{"compound": "BBeSc", "space_group": "P-6m2, #187", "method": "linear response in PBEsol", "electron-phonon coupling constant λ": 0.72}
{"compound": "antiperovskite AlCY3", "method": "r2SCAN+rVV10", "energy width of the hyperbolic regime [eV]": 0.00, "chroma C*": 9, "lightness L*": 74, "color coordinate a*": 1, "b*": -9, "total solar absorptance of a smooth, flat surface [%]": 54}
{"compound": "Bi4Hg3Li2Pb", "space_group": "Pmmm, #47", "method": "r2SCAN+rVV10, for the best-conducting or the mean polarisation", "remark": "above a zero of ε1 at 5.41 eV that is too damped to count", "energy of the lowest-lying plasmon mode for the most conducting or the mean polarization [eV]": 12.26}
{"compound": "O4Y2", "space_group": "C2/m, #12", "method": "HSE06, of the electrons alone, at long wavelengths", "linear birefringence": 0.065, "index of refraction (n)": 1.880}
{"compound": "Br2Cl2PdTl2", "space_group": "Cmmm, #65", "method": "r2SCAN+rVV10", "calculated Eg [eV]": 0.75}
{"compound": "brannerite-type O6V2Zn", "space_group": "C2/m, #12", "method": "r2SCAN, of the electrons alone, at long wavelengths", "linear birefringence": 0.313, "index of refraction (n)": 2.371}
{"compound": "BaMg2Sb2", "space_group": "P-3m1, #164", "method": "DFT-r2SCAN", "clamped-ion dielectric permittivity ε(∞)": 8.75, "minimum optical phonon frequency at q = 0 [1/cm]": 72, "ω_max(Γ) with LO–TO splitting [1/cm]": 263, "mean wavenumber of the polar vibrational modes [1/cm]": 113}
{"compound": "LuCu2Se2I", "space_group": "R3m", "method": "DFT-HSE06", "calculated Eg^dir [eV]": 1.99, "crystallographic density Dx [g/cm³]": 6.65, "ΔE vs. competing phases [meV/atom]": 17}
{"compound": "Al4O9Sb2", "space_group": "Pbam, #55", "method": "DFT-r2SCAN", "total magnetic moment per atom [μB per atom]": 0.00}
{"compound": "BaCl6Hf", "space_group": "R-3, #148", "method": "DFT-r2SCAN", "crystallographic density Dx [g/cm³]": 3.57, "ΔE vs. competing phases [meV/atom]": 38, "cohesive energy per atom [eV atom⁻¹]": 4.44}
{"compound": "CuPbSeTe2Y", "space_group": "Cmcm, #63", "method": "DFT-r2SCAN", "formation enthalpy [eV atom⁻¹]": -0.96}
{"compound": "AlGeNaPt3", "space_group": "Imm2, #44", "method": "DFT-r2SCAN", "energy width of the hyperbolic regime [eV]": 0.00, "chroma C*": 5, "lightness L*": 78, "color coordinate a*": -1, "b*": 5, "minimum plasma energy over polarizations [eV]": 2.45}
{"compound": "Ni3SbH", "space_group": "Pm-3m", "method": "DFT-r2SCAN", "crystallographic density Dx [g/cm³]": 9.45, "ΔE vs. competing phases [meV/atom]": 26, "cohesive energy per atom [eV atom⁻¹]": 3.85, "DOS at the Fermi level [per eV per atom]": 0.60}
{"compound": "AlRhSi", "space_group": "Pnma, #62", "method": "DFT-r2SCAN", "formation enthalpy [eV atom⁻¹]": -0.64}
{"compound": "CaMn2As2", "space_group": "P-3m1", "system": "start: r²SCAN", "method": "spin-polarised G₀W₀@r2SCAN", "energy of the lowest unoccupied d state above the CBM (G0W0 from r2SCAN) [eV]": 0.00}
{"compound": "O6Po2Te", "space_group": "P-3m1, #164", "method": "DFT-r2SCAN", "V/N [Å3/atom]": 13.2}
{"compound": "LaY3", "space_group": "Pm-3m, #221", "method": "PBEsol, at 300 K with vibrations", "vibrationally corrected PBEsol equilibrium volume at room temperature [Å3/atom]": 32.12}
{"compound": "Cs2H6Pt", "space_group": "Fm-3m, #225", "method": "the Bethe-Salpeter equation (on r2SCAN's bands)", "lowest singlet exciton binding energy from the Bethe–Salpeter equation [eV]": 1.302, "energy of the first bright exciton relative to the lowest singlet exciton [meV]": 406, "total oscillator strength of the first bright excitonic transition [per nm³]": 4.81, "energy of the lowest singlet exciton relative to the lowest triplet [meV]": 690.6}
{"compound": "BGa2LaRu2", "space_group": "P4/mmm, #123", "method": "linear response in r2SCAN", "electron-phonon mass enhancement parameter λ at the r2SCAN level": 0.16}
{"compound": "HgNa2Sb2Sr", "space_group": "Pmc21, #26", "method": "DFT-HSE06", "calculated Eg^dir [eV]": 0.27}
{"compound": "Lu2O6Te", "space_group": "P42/mnm, #136", "method": "DFT-HSE06", "clamped-ion dielectric permittivity ε(∞)": 3.59, "minimum optical phonon frequency at q = 0 [1/cm]": 67, "ω_max(Γ) with LO–TO splitting [1/cm]": 781}
{"compound": "CuGeZr", "space_group": "P63/mmc, #194", "method": "DFT-r2SCAN", "total magnetic moment per atom [μB per atom]": 0.00}
{"compound": "AgBr2Hg2P", "space_group": "I-42d, #122", "method": "r2SCAN+D4", "calculated Eg [eV]": 1.08}
{"compound": "CsFNb2O5", "space_group": "Cc, #9", "method": "DD-r2SCANH with spin-orbit coupling", "calculated Eg [eV]": 5.04}
{"compound": "Li2MgO4Ti", "space_group": "I-4m2, #119", "method": "DFT-r2SCAN", "calculated Eg [eV]": 2.29}
{"compound": "NaSn2", "space_group": "P6/mmm, #191", "method": "isotropic Eliashberg theory in r2SCAN", "superconducting critical temperature Tc (isotropic Migdal–Eliashberg, r2SCAN) [K]": 4.0}
{"compound": "BeAsP", "space_group": "P21", "method": "DFT-HSE06", "calculated Eg [eV]": 1.72}
{"compound": "BaTaS3", "space_group": "P63/mmc", "method": "time-dependent r2SCAN", "main EELS peak energy (TDDFT) [eV]": 23.6}
{"compound": "BCsS2", "space_group": "R-3c, #167", "method": "DFT-r2SCAN", "formation enthalpy [eV atom⁻¹]": -1.04}
{"compound": "GaLaSi", "space_group": "I41md, #109", "method": "DFT-PBEsol", "minimum eigenvalue of the electron-phonon resistivity tensor ρe-ph at room temperature [micro-ohm cm]": 51.60, "resistivity anisotropy ρ_max/ρ_min": 1.06, "phonon contribution to the electrical resistivity at 77 K (Ziman formula) [micro-ohm cm]": 8.78, "temperature coefficient of the phonon-limited resistivity at room temperature [% per K]": 0.36, "Drude relaxation time at room temperature [fs]": 21.9, "ħω_p (PBEsol) [eV]": 2.06}
{"compound": "ZrRh", "space_group": "Pnma", "method": "DFT-r2SCAN", "crystallographic density Dx [g/cm³]": 8.91, "ΔE vs. competing phases [meV/atom]": -81, "cohesive energy per atom [eV atom⁻¹]": 6.44, "DOS at the Fermi level [per eV per atom]": 0.41}
{"compound": "YZn2", "space_group": "Imma, #74", "method": "r2SCAN+rVV10", "current spin polarisation (positive for majority spin) [%]": 0.0, "rms group velocity of electrons at the Fermi energy [10⁵ m/s]": 4.93, "minimum directional plasma frequency [eV]": 3.74, "resistivity scaling figure of merit ρ0 × λ [10⁻¹⁶ Ω m²]": 15.2, "product of bulk resistivity and mean free path along the most favourable axis [10⁻¹⁶ Ω m²]": 12.8, "resistivity–mean free path product along the least favorable axis [10⁻¹⁶ Ω m²]": 17.4}